Computed values

Task: estimate the perturbation theory (r2SCAN) result for sulvanite-type Cu₃NbTe₄ (temperature: 600, bands: hse06, carriers: electrons, doping: 19).
Answer: electronic dielectric constant supplied to AMSET 8.9

Task: estimate the PBEsol result for V₂B₂C in R3̄m, #166.
Answer: shear modulus 210 GPa and Young's modulus E 510 GPa

Task: estimate the r2SCAN result for Ir₂Al₃(100) in P4̄c2, #116.
Answer: γ_surf 1.8 J m-2

Q: What does r2SCAN give for SrTaN2 in R-3m?
A: The charge-current spin polarization P_j (majority spin positive) is 0.00 %, the lowest Drude plasma frequency in any crystal direction is 4.17 eV, the maximum directional plasma frequency ω_p,max is 5.51 eV, the ρλ is 12.2 10⁻¹⁶ Ω m², the best-axis ρλ product is 10.5 10⁻¹⁶ Ω m² and the ρ × λ (worst-case axis) is 18.1 10⁻¹⁶ Ω m².

Task: estimate the r2SCAN+rVV10 result for hexagonal antiperovskite Ba₃BiN.
Answer: atomic volume 34 Å^3/atom

Q: What does r2SCAN give for ScTiSbO6 in P312?
A: The atomic volume is 11 Å^3/atom.

Task: estimate the PBEsol result for Mg₂InO₂(BO₃) in P2/m, #10.
Answer: enthalpy of formation -2.4 eV atom⁻¹

Q: What does r2SCAN give for GaVO₄ (gallium orthovanadate) in P2₁2₁2₁, #19?
A: The density is 3.02 g/cm3, the energy relative to competing phases is 36 meV/atom and the E_coh per atom is 5.44 eV atom⁻¹.

Q: What does r2SCAN, for the best-conducting or the mean polarisation give for Na₂Nd₃Te₂Se₃ in R3m, #160 (wavelength: 633, thickness: 10)?
A: The interband onset energy (interband ε₂ = 1, best-conducting or average polarisation) is 0.75 eV.

Q: What does HSE06 give for Rb₇NbBi₂Sb₂ in P2₁, #4?
A: The calculated direct band gap is 1.37 eV.

Task: estimate the r2SCAN result for Al3Si9O3N13 in P63/m.
Answer: calculated direct band gap 3.99 eV

Task: estimate the r2SCAN result for K₂CuAl₃Te₆ in C2/c, #15.
Answer: atomic volume 33 Å^3/atom